BaAu$_4$S$_6$ (#166) / GGA-PBE / formation energy -0.30 eV atom⁻¹
Sb2SeTe2, sheet, +1.5% biaxial strain in its plane / r2SCAN meta-GGA / m$_e$* 0.13 m_0